Calculations on orthorhombic KNbS3 [#38] (-3.6% strain applied along the [001] axis) with DFT-PBEsol (remark: doubtful: the k-mesh, or the interpolation on it, may be too coarse) yield an energy relative to the unstrained structure of 3.567 meV/atom.
Calculations on monoclinic Cu2Al2SeTe3 [#5] with PBEsol+D3 yield a calculated minimum direct band gap of 0.919 eV.
With DFT-PBEsol, we obtain for trigonal Zn2Hg2SSe3 [#156] a bulk modulus K of 59 GPa.
Calculations on monoclinic ordered GaSe0.25S0.75 [#12] (C2/m chemical order, 50% hetero-pairs) with BLYP (remark: doubtful: it includes the strain energy of another functional's geometry) yield an energy difference ΔE with respect to the Cm ordered configuration of -2.612 meV/atom.
Calculations on hexagonal UIrAl [#189] with PET-OMat-S (machine-learned potential) yield an E_form of -0.67 eV per atom.
Calculations on monoclinic Ag2ZnSiSeTe3 [#8] with DFT-PBEsol yield an average volume per atom of 27.6 Å³ per atom.
With N12, we obtain for PtN2 [Pa-3] an average volume per atom of 9.2 Å³ per atom.
Calculations on rhombohedral W2Ti3Hf2N7 [#160] with DFT-PBEsol yield an average volume per atom of 10.1 Å³ per atom.